Computed values

- SrMg2P2O8 in P-3: r²SCAN elastic constant (C11) 126 GPa, elastic constant (C12) 61.1 GPa, elastic constant (C13) 59.8 GPa, elastic constant (C33) 119 GPa, elastic constant (C44) 26.3 GPa, elastic constant (C14) 6.6 GPa
- AlPt7 in Fm-3m: r²SCAN elastic constant (C11) 332 GPa, elastic constant (C12) 221 GPa, elastic constant (C44) 76.3 GPa
- C14H14O2 in P-1: r²SCAN+rVV10 elastic constant (C44) 6.0 GPa, elastic constant (C55) 2.1 GPa, elastic constant (C66) 6.1 GPa, elastic constant (C14) 0.1 GPa, elastic constant (C15) 1.0 GPa, elastic constant (C16) -1.2 GPa
- CuLaSrSi3 in Fmmm: r²SCAN elastic constant (C44) 52.0 GPa, elastic constant (C55) 67.7 GPa, elastic constant (C66) 55.7 GPa